hydrogenated amorphous silicon carbon nitride (SiCN:H) with 39 at.% H (model composition Si36N22C28H54), reaction Si-CH3 + HBr → Si-Br + CH4 of one molecule with one Si-CH3 bond, attack on Si bonded to 2 N and 2 C, cleaving one typical 1.86 Å bond to C that carries 3 H and 1 Si, at 110°, 110° and 113° to that bond
functional: PBE0-D3(BJ) on r2SCAN+rVV10 geometries
remark: the glass is a bond-switching model; the highest of 2 saddles
calculated HOMO–LUMO gap of the transition-state cell at Γ: 5.58 eV

amorphous SiBCN with 8% H (modelled as Si28B24N54C8H10), reaction Si-C + NH3 → Si-NH2 + H-C of one molecule with one Si-C bond, at one 1.77 Å bond picked for a low transition state and for a low product, with the attacked Si bonded to 2 N and 1 C, and the leaving C to 1 B and 2 Si at angles of 110° and 117° to the bond
functional: r2SCAN+rVV10
remark: the glass is a bond-switching model; this glass's gap and easiest reactions may be those of defects; the attacked bond doesn't fully break
calculated HOMO–LUMO gap of the transition-state cell at Γ: 2.60 eV
calculated Γ-point band gap of the product supercell: 2.51 eV

hydrogenated amorphous silicon carbide (SiC:H) with 42% H (modelled as Si40C44H60), reaction Si-C + H2 → Si-H + H-C of one molecule with one Si-C bond, at one 1.88 Å bond picked as typical, with the attacked Si bonded to 1 H and 3 C, and the leaving C to 2 H and 2 Si at angles of 108°, 111° and 112° to the bond
functional: PBE0-D3(BJ) on r2SCAN+rVV10 geometries
remark: the glass is a bond-switching model
calculated band gap E_g at Γ of the pristine host (no molecule present): 4.47 eV
calculated E_g(Γ) of the cell in the reactant complex: 4.47 eV
calculated HOMO–LUMO gap of the transition-state cell at Γ: 4.46 eV
calculated Γ-point band gap of the product supercell: 4.39 eV